Pt2Ni2Co (R-3m, rhombohedral) by r2SCAN → maximum local magnetic moment 2.06 Bohr magnetons, magnetization 0.70 T, absolute value of the spin polarization at E_F 66 %, magnetic energy difference ΔE = E_other − E_FM (lowest-energy other order) 6 meV per magnetic atom
Ga2CuSi4O12 (C2, monoclinic) by r2SCAN+U+rVV10 (remark: the magnetic order is undecided) → maximum local magnetic moment 0.69 Bohr magnetons, magnetization 0.05 T, magnetic energy difference ΔE = E_other − E_FM (lowest-energy other order) 0.0 meV per magnetic atom
Mg4CuO5 (C2, monoclinic) by r2SCAN+U → maximum local magnetic moment 0.66 Bohr magnetons, magnetization 0.00 T, magnetic energy difference ΔE = E_other − E_FM (lowest-energy other order) -22 meV per magnetic atom
Fe7InP8O28 (P1, triclinic) by r2SCAN+U → maximum local magnetic moment 3.46 Bohr magnetons, magnetization 0.00 T, magnetic energy difference ΔE = E_other − E_FM (lowest-energy other order) -3 meV per magnetic atom